Compound & Space group & Case & Method & Remark & Vacuum work function [eV] & lab value \\
\hline
fcc Pd & - & (110) facet, 8.2 Å thick film & PBE+rVV10L & - & 4.89 & work function = 5.2 eV (single crystal, (110) face, photoemission) \\
BaAlSi & P-6m2 & (11-20) surface, 10.7 Å film & r2SCAN meta-GGA & - & 3.15 & - \\
Ir$_2$P & - & (111) surface slab, ca. 10 Å thick & GGA-PBE & - & 4.96 & - \\
VPtNi & Imm2 & (100) facet, 5.3 Å thick film & GGA-PBEsol & - & 4.74 & - \\
NiAl2 & - & (001) film, about 12 Å thick ({001} on the underlying tetragonal axes), with Sn for the outermost Al & GGA-PBE & - & 4.54 & - \\
SnGeS2TeSe & - & sheet & revPBE+D3 & doubtful & 5.23 & - \\
hexagonal close-packed Rh & - & (0001) facet, 10.8 Å thick film & GGA-PBEsol & - & 5.34 & Rh (phase not stated): work function = 4.8 eV (polycrystal, from Richardson plot, thermionic emission) \\
V$_5$S$_4$ & I4/m & (110) facet, 12.5 Å thick film & GGA-PBEsol & - & 3.64 & - \\